Simulation summary

## C2/c CaGa4O7(100) on P63/mmc MoS2(0001)
r²SCAN+rVV10 with HSE06 band edges results
valence offset (film less substrate): -1.43 eV
conduction offset (film less substrate): 1.61 eV

## osmium–InGaP2 (110) interface
r²SCAN with HSE06 band edges results
remark: this method failed a lab check: a barrier's change between two contacts on one III–V crystal; this method failed a lab check: a barrier's change between two nitrides or other such compounds on Si or Ge
electron barrier: 0.429 eV
hole barrier: 1.30 eV

## Pm-3m NbIr3 (100) contact on P63mc indium nitride (10-10)
r²SCAN+rVV10 with HSE06 band edges results
remark: this method failed a lab check: a barrier's change between two metals on one substrate
electron barrier: -0.719 eV
hole barrier: 1.40 eV

## P-6m2 MoP(0001) on P-1 Ca2V2O7(001), fit 3
r²SCAN+rVV10 with HSE06 band edges results
remark: this method failed a lab check: a barrier's change between two metals on one substrate
electron barrier: 0.738 eV
hole barrier: 3.77 eV

## Cu alloyed with Pd (T = 850 K)
r2SCAN results
free energy of segregation to grain boundaries: -0.184 eV
segregation energy at the deepest site: -0.374 eV
volume added per dissolved atom: 4.03 Å³

## TiNi6Cu (space group P4/mmm)
r2SCAN results
work of adhesion to Mg(0001) by r2SCAN: 2.53 J/m²

## P-4m2 InGaP2 (100) [zincblende (110)] covered by Fm-3m potassium hexachlorostannate (110)
r²SCAN+rVV10 with HSE06 band edges results
valence offset (film less substrate): -3.47 eV
conduction offset (film less substrate): -1.56 eV

## Pnma SrCaGe (001) covered by P42/ncm gold(I) bromide (001)
r²SCAN+rVV10 with HSE06 band edges results
valence offset (film less substrate): -0.287 eV
conduction offset (film less substrate): 1.36 eV

## I4/mcm titanium diantimonide (101) contact on P21/c bismuth oxide (010)
r²SCAN+rVV10 with HSE06 band edges results
remark: this method failed a lab check: a barrier's change between two metals on one substrate
electron barrier: 0.536 eV
hole barrier: 2.52 eV

## Pm-3m ZrRu (110) contact on F-43m LuNiSb (110)
r²SCAN+rVV10 with HSE06 band edges results
remark: this method failed a lab check: a barrier's change between two metals on one substrate
electron barrier: 0.247 eV
hole barrier: 0.0970 eV

## Cmcm strontium pyrotantalate (010)/Pnma tin monosulfide (100) junction
r²SCAN+rVV10 results
work of separation: 0.392 J/m²
shortest distance across: 2.65 Å
interface dipole: 0.0197 eV

## I41/amd YPO4(100) on C2/c Y2GeO5(20-1)
r²SCAN+rVV10 results
work of separation: 1.05 J/m²
shortest distance across: 2.17 Å
interface dipole: 0.897 eV